DFT results

Calculations on a Ga atom (bonded to 4 O at 1.80 to 1.89 Å) (the higher in coupling of 2 such) in amorphous form of InGaZnO4 (defect-free, quenched sample 7) with DFT-r2SCAN (remark: such values missed their lab check; a learned potential made the glass; the sign means little, as η is near 1) yield a ⁷¹Ga NMR quadrupolar coupling parameter C_Q of 12.7 MHz and a quadrupolar asymmetry parameter ηQ of 0.99.
With transition-state theory on rev-vdW-DF2//r²SCAN+rVV10, we obtain for the reaction Mo(C6H6)(C6H6·H)* + H2 → MoH(C6H6)(C6H6·H)* + H* (with that H on an atom that held the fragment, and then MoC12H14 leaves to the gas) on amorphous SiO2 with 4.1 OH per nm², carrying the product of O-H* + Mo(C6H6)2 → O-Mo(C6H6)(C6H6·H)* (1.45 nm² cell, gas at 10 Pa) (remark: not checked against measurements; one patch of a glass that a learned potential made; the precursor's own reaction is doubtful; the slab has a lower form; with estimated vibrations) an EA (Arrhenius) for volatile product desorption at 250 °C of 1.19 eV and a base-10 logarithm of the product desorption rate constant in s⁻¹ at 250 °C of 7.8.